Computed values

- Al2K2SeS3 (space group #8): PBEsol computed band gap 1.94 eV
- VGd2AsO8 (space group #119), (1,1) superlattice: HISS mean electron effective mass 1.76 m_e
- PtAgB (space group #164), (4,4) superlattice: r²SCAN volume 13.4 Å³/atom
- BGe2As (space group #122): r²SCAN hole mass (harmonic mean over directions) 0.181 m_e
- SnCu4GeS6 (space group #1), (2,2) superlattice: PBEsol mean distance from Ge to its 4 nearest neighbours 2.294 Å
- fluorite CaF2: HSE06 lattice constant a 5.468 Å, density 3.172 g/cm³, mean distance to the nearest neighbour 2.368 Å, mean distance from Ca to its 8 nearest neighbours 2.368 Å; vs lab value: a = 5.46 Å (cubic), density 3.18 g/cm³ (CaF2 type)
- InCuAgSc (space group #216): PET-MAD-S 1.6 (machine-learned potential) shear modulus (Hill average) 32.40 GPa, Young's modulus (Hill average) 86.09 GPa, elastic constant C11 101.3 GPa, elastic constant C12 74.85 GPa, elastic constant C44 58.09 GPa, Poisson's ratio (Hill average) 0.329
- Ti2ZrHfTe8 (space group #10), (1,1) superlattice: rev-vdW-DF2 computed band gap 0.00 eV
- Sn2Co4CuMn (space group #123), (1,1) superlattice: r2SCAN+SOC density of states within about 0.4 eV of the Fermi level 0.724 states/eV per atom, largest spin moment on one atom 3.334 μB, largest orbital moment on one atom, in size 0.056 μB
- Co2HfSiGe (space group I4mm), 1 + 1 superlattice: r²SCAN formation energy -0.54 eV/atom
- Zn2Sc4SeS (space group #12), (2,2) superlattice: PBEsol computed band gap 0.00 eV
- Ir2Ru4Zr3Hf3 (space group #123), (1,1) superlattice: r2SCAN+rVV10 density of states within about 0.4 eV of the Fermi level 0.538 states/eV per atom
- Ti2HfN (space group #36): vdW-DF-C09 density of states within about 0.4 eV of the Fermi level 0.782 states/eV per atom
- CsKTlGaPb2 (space group Pmm2), 1 + 1 superlattice: PET-OMat-S (machine-learned potential) volume 39.0 Å³/atom
- Cs2AgCuTe2 (space group P-6m2): vdW-DF-cx formation energy -0.60 eV/atom
- Ag2ScAlO4 (space group P2/c), 2 + 2 superlattice: HSE06 formation energy -2.18 eV/atom